Calculated properties

With r2SCAN meta-GGA, we obtain for the substitutionally Bi-doped Σ5 (210)[001] symmetric tilt GB in fcc Cu (30-site bicrystal (narrowest width 3.6 Å, GBs 12 Å apart) with one Bi per 0.14 nm² of GB, stretched normal to the GB plane at 0 K with the lateral cell vectors frozen) a mean lateral stress (at the highest normal stress, tension positive) of 6.9 GPa and a shear stress on the boundary plane (at the highest normal stress) of 0.0 GPa.

With r2SCAN meta-GGA, we obtain for the Σ7 (321)[-111] symmetric tilt grain boundary in bcc W (pulled along its normal at 0 K with the lateral lattice held, 60-site bicrystal 5.5 Å across at its narrowest with boundaries 13 Å apart, 520 eV cutoff) a mean lateral stress (at the highest normal stress, tension positive) of 18.9 GPa and a shear stress on the boundary plane (at the highest normal stress) of 0.0 GPa.